Simulation summary

* surface reaction Si₃H₈_ad → SiH₃SiH₂SiH₂_ad + H_ad on Si-terminated NiSi₂(111) in the presence of 15.6 coadsorbed Ni per nm², 1.15 nm² cell: harmonic transition-state theory on optB88-vdW//rev-vdW-DF2 (remark: the same calculation in rev-vdW-DF2 missed its lab check on clean surfaces' barriers; an adsorbate has partly split; it may split as it lands) log10 of the forward rate constant in s⁻¹ (200 °C) 11.0, log10 of the forward rate constant in s⁻¹ (300 °C) 11.4, log10 of the forward rate constant in s⁻¹ (400 °C) 11.7
* splitting of CH₃OH* into CH₃* + OH* on the mixed hafnium/nitrogen-terminated HfN(100) surface: harmonic transition-state theory on optB88-vdW//rev-vdW-DF2 (remark: the same calculation in rev-vdW-DF2 missed its lab check on barriers) log10 of the forward rate constant in s⁻¹ (200 °C) 6.1, log10 of the forward rate constant in s⁻¹ (300 °C) 7.4, log10 of the forward rate constant in s⁻¹ (400 °C) 8.4, log10 of the backward rate constant in s⁻¹ (300 °C, per site at unit coverages) -14.7, log10 of the reaction probability per collision from the gas (300 °C) -0.8
* reaction Al(EtCp)(CH3)2* → Al(EtCp)(CH3)* + CH3* on Al/Ru-terminated RuAl(110): harmonic transition-state theory on rev-vdW-DF2 (remark: this method missed its lab check on barriers; an adsorbate's ring lies on the surface, and has nearly left its metal) log10 of the forward rate constant in s⁻¹ (200 °C) 13.0, log10 of the forward rate constant in s⁻¹ (300 °C) 13.0, log10 of the forward rate constant in s⁻¹ (400 °C) 13.0, log10 of the backward rate constant in s⁻¹ (300 °C, per site at unit coverages) 10.8
* HCHO* → CH₂* + O* on Ir(111) precovered with 2.9 PF₃/nm², 1.03 nm² cell: harmonic transition-state theory on rev-vdW-DF2 (remark: this method missed its lab check on clean surfaces' barriers) log10 of the forward rate constant in s⁻¹ (200 °C) 2.8, log10 of the forward rate constant in s⁻¹ (300 °C) 4.7, log10 of the forward rate constant in s⁻¹ (400 °C) 6.0
* reaction Mo((CH3)3CN)Cl2* → Mo((CH3)3CN)Cl* + Cl* on Mo(110): harmonic transition-state theory on optB88-vdW//rev-vdW-DF2 (remark: the same calculation in rev-vdW-DF2 missed its lab check on barriers; a bond is so stretched that an adsorbate may be little more than its pieces; no saddle, as the path falls straight to the products) log10 of the forward rate constant in s⁻¹ (200 °C) 13.0, log10 of the forward rate constant in s⁻¹ (300 °C) 13.1, log10 of the forward rate constant in s⁻¹ (400 °C) 13.1
* surface reaction C₂H₂(ads) + O(ads) → CHC(ads) + OH(ads) on Rh(100): harmonic transition-state theory on r2SCAN+rVV10//rev-vdW-DF2 (remark: the same calculation in rev-vdW-DF2 missed its lab check on barriers) log10 of the forward rate constant in s⁻¹ (200 °C, per site at unit coverages) -0.6, log10 of the forward rate constant in s⁻¹ (300 °C, per site at unit coverages) 1.7, log10 of the forward rate constant in s⁻¹ (400 °C, per site at unit coverages) 3.4, log10 of the backward rate constant in s⁻¹ (300 °C, per site at unit coverages) 1.8
* Zr(CH₃)(ads) → Zr(CH₂)(ads) + H(ads) on Al-terminated D023-ZrAl₃(110): harmonic transition-state theory on optB88-vdW//rev-vdW-DF2 (remark: the same calculation in rev-vdW-DF2 missed its lab check on barriers; the barrier may be too low, as DFT didn't follow the whole path) log10 of the forward rate constant in s⁻¹ (200 °C) 2.3, log10 of the forward rate constant in s⁻¹ (300 °C) 3.8, log10 of the forward rate constant in s⁻¹ (400 °C) 4.8, log10 of the backward rate constant in s⁻¹ (300 °C, per site at unit coverages) 7.0
* CH₃CH₂OH* → CH₃CHOH* + H* on Ru(0001) precovered with 9.8 CO/nm², 1.02 nm² cell: harmonic transition-state theory on r2SCAN+rVV10//rev-vdW-DF2 (remark: the same calculation in rev-vdW-DF2 missed its lab check on clean surfaces' barriers; the barrier may be too high, as the path starts above the reactants' lowest state) log10 of the forward rate constant in s⁻¹ (200 °C) 0.3, log10 of the forward rate constant in s⁻¹ (300 °C) 2.4, log10 of the forward rate constant in s⁻¹ (400 °C) 4.0